formula & case & theory & remark & defect level +2/0 below E_C (positive = below the CBM), with each charge state at its minimum-energy site [eV] \\
\hline
missing oxygen atom in an amorphous InGaZnO4 network quenched at 270 K/ps & 168-atom supercell, sample 6 & HSE06 & a learned potential made the glass; not checked against measurements; the RPA puts such levels lower in energy & -0.18 \\